First-principles data

compound; case; method; B–C distance (bond formed in the reaction) [angstrom]; B–C Mayer BO (bond made in the reaction)
the transition state of the gas-phase ligand exchange Mo(CH2CHCH2)Cp(CO)2 + BCl3 → MoCpCl(CO)2 + BCl2CH2CHCH2; singlet path, step 2 of 2; ωB97X-D3(BJ); 1.57; 1.14
the transition state of the gas-phase ligand exchange Mo(CH2CHCH2)4 + BH3 → MoH(CH2CHCH2)3 + BH2CH2CHCH2; singlet path, step 1 of 2; ωB97X-D3(BJ); 1.66; 0.82